crystal & space group & theory & remark & result \\
\hline
scheelite-type BaWO4 & I4_1/a, #88 & r²SCAN & - & energy of the self-trapped electron level below the conduction band edge 2.50 eV; EST (electron) 1.01 eV; depth of the small electron polaron state localised on tungsten 2.50 eV \\
Ba7LuTa16O48 & Cm, #8 & B3LYP & the magnetic order is undecided & highest magnetic moment on any atom 0.16 μB; magnetization 0.01 T \\